Calculated properties

When KNaZnO2 (space group C2/c) is calculated with r²SCAN, the nearest-neighbour Zn–O distance is 1.97 angstrom, the nearest-neighbour Na–O distance is 2.25 angstrom and the nearest-neighbour K–O distance is 2.76 angstrom.
When Y6P5Se (space group C2/m) is calculated with r²SCAN, the nearest-neighbour Y–P distance is 2.78 angstrom and the nearest-neighbour Y–Se distance is 2.92 angstrom.
When Ba6As2PN (space group P2_1/c) is calculated with r²SCAN+rVV10, the nearest-neighbour Ba–N distance is 2.75 angstrom, the nearest-neighbour Ba–P distance is 3.11 angstrom and the nearest-neighbour Ba–As distance is 3.27 angstrom.
When Ti6NbIr5 (space group Cmmm) is calculated with r²SCAN, the nearest-neighbour Ti–Ir distance is 2.66 angstrom and the nearest-neighbour Ti–Nb distance is 2.69 angstrom.
When Mg(CH2N5)2·4H2O (space group P-1) is calculated with r²SCAN+rVV10, the nearest-neighbour O–H distance is 0.97 angstrom, the nearest-neighbour N–H distance is 1.02 angstrom, the minimum N–N interatomic distance is 1.30 angstrom, the nearest-neighbour C–N distance is 1.33 angstrom and the nearest-neighbour Mg–O distance is 2.05 angstrom.
We ran r²SCAN on BiIn2SbO8 (space group Cmmm) and found that its nearest-neighbour Sb–O distance is 1.96 angstrom, its nearest-neighbour Bi–O distance is 2.04 angstrom and its nearest-neighbour In–O distance is 2.12 angstrom.
When CoPd2Pt8 (space group C2/m) is calculated with r²SCAN, the nearest-neighbour Co–Pt distance is 2.69 angstrom, the minimum Pt–Pt interatomic distance is 2.71 angstrom and the nearest-neighbour Pd–Pt distance is 2.76 angstrom.
We ran r²SCAN+U on KVF4 (space group Pna2_1) and found that its nearest-neighbour V–F distance is 1.88 angstrom and its nearest-neighbour K–F distance is 2.63 angstrom.